First-principles data

Crystal; Space group; Theory; Remark; Result
AlAuLa₄; P2₁/m; r²SCAN; -; "principal EFG component V_zz at the Al site -0.51 ×10²¹ V/m²; Al quadrupolar asymmetry parameter η_Q 0.97; magnitude of C_Q(Al) 1.81 MHz; highest Al NQR frequency 0.482 MHz"
HfNH; F-43m; r²SCAN; -; atomic volume 10 Å³/atom
BaZn5; Pnma; r²SCAN; -; "mean Ba Bader volume 27.3 Å3; mean Zn Bader volume 18.1 Å3"
Al₅Zn₃; P-1; r²SCAN; -; "L* value 95; colour parameter a* 0.00; b* (CIELAB color) 0.00; chroma in the CIE L*a*b* colour space 0.00"
V6Ge5; Ibam; r²SCAN; -; "shortest V–Ge bond length 2.45 angstrom; NN Ge–Ge separation 2.50 angstrom; NN V–V separation 2.50 angstrom"
dinickel phosphide; Pnma; r²SCAN; -; "spectral width of the hyperbolic regime 0.00 eV; mean imaginary dielectric constant ε₂ due to interband transitions at wavelengths of 800 to 2500 nm 25"
CrCsO₆U; P2₁/c; r2SCAN+U; -; m_e* along b 20 m_0
Cu₃MgSn₄Sr₂; P-4m2; r²SCAN; -; atomic volume 23 Å³/atom
Cu₄LaP₂; R-3m; r²SCAN; -; "bare intraband plasma frequency ħω_p 3.80 eV; lowest bare plasma energy over all polarisations 3.44 eV; lowest plasmon energy 15.65 eV; interband threshold energy E_ib 0.61 eV; solar absorptance α_s (opaque) 53 %; VLT (10 nm film) 26 %"
Sc5RuZn4; P4/mmm; r²SCAN; -; "shortest Sc–Ru bond length 2.78 angstrom; shortest Sc–Zn bond length 2.87 angstrom"
La3NiGa10; Pmmm; r²SCAN; -; "bare plasma frequency ω_pl 3.32 eV; r.m.s. Fermi speed 5.41 ×10⁵ m/s; figure of merit ρ_0λ 25.6 ×10⁻¹⁶ Ω m²; smallest principal plasma frequency 2.01 eV; largest principal value of ω_p 3.82 eV; best-axis ρλ 19.4 ×10⁻¹⁶ Ω m²"
La2Pt4AgAl3; P-4m2; r²SCAN; -; "400–700 nm absorption cross section per volume of a sphere in water in the small-particle limit 21 μm²/μm³; 700–1350 nm absorption cross section per volume of a sphere in water in the small-particle limit 5.7 μm²/μm³"
MnFe3; P63/mmc; r²SCAN; -; "ρλ figure of merit along the worst transport axis 18.0 ×10⁻¹⁶ Ω m²; transport spin polarisation 2 %"
V4GeC2; R-3m; r²SCAN; -; "mean V Bader volume 10.1 Å3; mean Ge Bader volume 18.4 Å3; mean C Bader volume 10.6 Å3"
F₆GaRbV; P312; r2SCAN+U; -; net magnetic moment μ 0.0 μB/atom
Al₂Au₄ScTi; P4/mmm; r²SCAN; -; E_form -0.6 eV/atom
NO₅Pu₃; C2/c; r²SCAN; -; "absolute local spin moment on N including SOC 0.36 μ_B; total spin magnetization with SOC 10.58 μB per formula unit"
CoGe₃La; Cmmm; r²SCAN; -; "principal EFG component V_zz at the La site -2.98 ×10²¹ V/m²; La quadrupolar asymmetry parameter η_Q 0.81; magnitude of C_Q(La) 14.8 MHz; highest La NQR frequency 2.96 MHz; principal EFG component V_zz at the Co site -3.72 ×10²¹ V/m²; Co quadrupolar asymmetry parameter η_Q 0.19"
Rh3AuB; R-3m; r²SCAN; -; "interband imaginary permittivity ε″ at 3 eV 10; interband imaginary permittivity ε″ at 5 eV 7.7"
C₁₂H₁₀CuN₆O₃; P-1; r2SCAN+rVV10; -; net magnetic moment μ 0.0 μB/atom
Al₂GaV; I4/mmm; r²SCAN; -; "3d-projected local density of states at the Fermi level per eV per vanadium atom 0.45; 4s-projected local density of states at the Fermi level per eV per gallium atom 0.00; 4p-projected local density of states at the Fermi level per eV per gallium atom 0.031; 3p-projected local density of states at the Fermi level per eV per aluminum atom 0.012"
CsF₈GaPb₂; P-1; r2SCAN shifted to the HSE06 gap + SOC; -; "refractive index at 589 nm for light polarized at 21° to a 1.68; index of refraction at 589 nm along a principal axis tilted 26° from b 1.70; n(589 nm) nearly ⊥ ab 1.72"
ClO₈Pr₃Si₂; C2/c; r2SCAN shifted to the HSE06 gap; 4f levels left out; "direct optical absorption onset E_onset at 1 μm⁻¹ 7.07 eV; calculated blueshift of the absorption onset from the bandgap 0.30 eV; direct optical absorption onset E_onset at 10 μm⁻¹ 7.39 eV; direct optical absorption coefficient α at λ = 589 nm 0.00 per μm; theoretical maximum power conversion efficiency of a 0.5 μm thick solar cell from direct absorption 0.0 %"
CaZn2(OH)6·2H2O; P21/c; r²SCAN; -; bulk modulus K 36 GPa